Calculated properties

1. C8Ta5Zr3 (No. 8), neutral vacancy on the C sublattice (V_C) (site 6 of 8), 48-atom supercell, referenced to the pure elements: r2SCAN+D3(BJ)-ATM+SOC (remark: doubtful: it includes the strain energy of another functional's geometry) defect formation energy 0.95 eV